compound, space group, system, functional, result
F6 Ga1 K2 Li1, Fm-3m, temperature: 300, Boltzmann equation in PET-MAD (on a structure that the potential relaxed and DFT didn't), "Λ50 at 300 K (phonon BTE, MLIP) 7.4 nm"
Ga2 N5 Ta1 Zn2, Imm2, "temperature: 300, grain: 20", Boltzmann equation in PET-OMAD (on a structure that the potential relaxed and DFT didn't), "Λ50 at 300 K (phonon BTE, MLIP) 149.6 nm; average lattice thermal conductivity at 300 K for a grain size of 20 nm (BTE, machine-learning potential) 6.9 W/(m K)"